diffusion of the Ti vacancy along the Σ3 (111)[1-10] symmetric tilt grain boundary in rock-salt TiN | DFT-r2SCAN (remark: not checked against measurements) | segregation energy from the same defect in bulk TiN (negative if bound) 0.12 eV